DFT results

SrRh6Sn3As [P-6m2], +6.75% shear strain between [11-20] and [1-100] by rSCAN -> mean density of states in a window of roughly ±0.4 eV centred on EF 0.433 states/eV per atom